{"compound": "single Cr adatom on a MoTe2 monolayer", "method": "DFT-PBEsol", "remark": "the same calculation in r2SCAN+rVV10 missed its lab check on barriers; a closer site of lower spin may have been missed", "hopping diffusion barrier in the easiest direction [eV]": 0.284}
{"compound": "IrO2", "space_group": "P42/mnm", "system": "Zn migration by the vacancy mechanism, on Ir's site, paired with a vacancy of Ir", "method": "DFT-r2SCAN", "remark": "this method missed its lab check; a structure wasn't relaxed in its final electronic state", "activation energy of diffusion at a fixed vacancy concentration [eV]": 4.21}